First-principles data

51R-SiC (space group R3m) was studied in r²SCAN (remark: signs depend on the cell's orientation), where its piezoelectric tensor component e15 equals 0.02 C/m2, its piezoelectric tensor component e22 equals 0.00 C/m2, its piezoelectric tensor component e31 equals -0.01 C/m2 and its piezoelectric tensor component e33 equals 0.05 C/m2. Within r²SCAN, B3 BeS (remark: signs depend on the cell's orientation) is found to have a piezoelectric tensor component e14 of -0.24 C/m2.